Calculated properties

## monoclinic HfO2 [P21/c], N(i)–Zr(Hf) pair, charge 0, spin 1/2, about C1 symmetry, nucleus: Hf with 7 O at 2.09 to 2.29 Å and 1 N at 2.18 Å, 2.18 Å from the atom with the most spin
r2SCAN on HSE06 geometries results
remark: this charge is never the stable one; the isotropic part lacks core polarization
¹⁷⁷Hf isotropic hyperfine parameter a_iso: -11.3 MHz
axial part (A∥ − A_iso)/2 of the ¹⁷⁷Hf hyperfine tensor: 0.73 MHz